First-principles data

formula, system, functional, mean Ag-N bond length [Å], shortest intermolecular F-C contact [Å], shortest intermolecular Br-F contact [Å], shortest intermolecular F-N contact [Å], shortest intermolecular Ag-F contact [Å]
solid Ag3(C5BrF6N2)3 (C5BrF6N2 has SMILES FC(F)(F)c1n[n-]c(C(F)(F)F)c1Br), "molecular crystal, space group Pbca, 8 formula units per primitive cell", rev-vdW-DF2, 2.095, 2.98, 3.09, 2.92, 3.04